DFT results

compound & space group & functional & result \\
\hline
Ba₂Y₂S₅ & Pmc2₁ & r²SCAN & density 4.13 g/cm^3; energy above the lowest-energy combination of other phases 54 meV/atom; cohesive energy per atom 5.43 eV atom⁻¹ \\
HgZn₂O₃ & Cmc2₁ & r²SCAN+rVV10 & density 7.89 g/cm^3; energy above the lowest-energy combination of other phases 58 meV/atom; cohesive energy per atom 3.31 eV atom⁻¹; electronic density of states at the Fermi level N(EF) 0.00 per eV per atom \\